DFT results

Formula & Symmetry & System & Theory & Energy of cleavage [J/m^2] \\
\hline
ordered In$_{0.75}$Ga$_{0.25}$Te$_{0.5}$Se$_{0.5}$ & Pm & sheet, 1L & PET-OMat-S+D3(BJ) (machine-learned potential) & 0.30 \\
RhSbSe$_{4}$ & C2/m & sheet, 4 ML & r2SCAN+D3(BJ) & 0.40 \\